Computed values

Bi2Sb2S3Se3 (Cm); r²SCAN (remark: doubtful: it includes the strain energy of another functional's geometry); enthalpy of formation -0.3 eV/atom
ordered In₀.₅Ga₀.₅S (R3m), 2D slab, 2 layers; rev-vdW-DF2; hole conductivity effective mass (directional harmonic mean) 3.623 m_0
BaPtP (P2₁3), rubidium incorporated on the barium sublattice (Rb_Ba), 1 in 8; MACE-MPA-0 (machine-learned potential); substitutional energy 1.5 eV
LiSbTe2 (P-3m1), (11-20) surface, 6.4 Å film; PBEsol; ionization energy 4.7 eV